DFT results

AuSr2O2Cl (R-3m) was studied in r²SCAN+D3(BJ), where its electron effective mass equals 0.62 electron masses. Within PBEsol, K5CuO2Te (P4/mmm) is found to have an electron effective mass of 0.57 electron masses. Within HSE06, CdSr2O2Br2 (C2/m) is found to have an electron effective mass of 0.37 electron masses. CdLiAgSiS4 (I-4) was studied in r2SCAN, where its electron effective mass equals 0.28 electron masses. ZnCu2I4 (P-42m) was studied in r²SCAN+SOC (remark: doubtful), where its electron effective mass equals 0.26 electron masses. TaKF6 (R-3) was studied in TM (remark: doubtful), where its electron effective mass equals 7.26 electron masses. Be4CsP3 (P4/mmm) was studied in r2SCAN (remark: doubtful), where its electron effective mass equals 0.36 electron masses. Cs2InGaSe4 (C2) was studied in SCAN+rVV10, where its electron effective mass equals 0.29 electron masses. Within PBEsol, Cs2SnBrCl3I2 (Fmm2) is found to have an electron effective mass of 0.35 electron masses. Pb2TeBr2 (R-3m) was studied in SCAN+rVV10, where its electron effective mass equals 0.23 electron masses. Within rSCAN, NaBeAs (P4/nmm) (remark: doubtful) is found to have an electron effective mass of 0.47 electron masses. Within r2SCAN, Cu3CsSSe (P3m1) is found to have an electron effective mass of 0.58 electron masses. BeLiKTe2 (P3m1) was studied in PBEsol, where its electron effective mass equals 0.20 electron masses. CaZnSi2N4 (I-4) was studied in PBEsol, where its electron effective mass equals 0.34 electron masses. Sc2Al2GeO8 (C2/m) was studied in PBEsol, where its electron effective mass equals 0.56 electron masses. PbZnLiNaSe4 (Pc) was studied in vdW-DF3-opt2, where its electron effective mass equals 0.19 electron masses. Within HSE06, Ga2InBAs4 (Pm) is found to have an electron effective mass of 0.07 electron masses. BeCuGaSe3 (Cm) was studied in PBEsol, where its electron effective mass equals 0.12 electron masses. Within r2SCAN, Ga2CdZn3P2N8 (P1) is found to have an electron effective mass of 0.28 electron masses. La2Pb2S3OCl2 (Pm) was studied in PBEsol, where its electron effective mass equals 0.44 electron masses. Within LDA, ScSbO4 (Cmmm) is found to have an electron effective mass of 0.36 electron masses. Within LDA, Sb2S2Te (R3m) is found to have an electron effective mass of 0.21 electron masses. Within AM05, RuLiBr4 (I-4) (remark: doubtful) is found to have an electron effective mass of 3.53 electron masses. Sr4PbSe5 (I4/m) was studied in rev-vdW-DF2, where its electron effective mass equals 0.25 electron masses.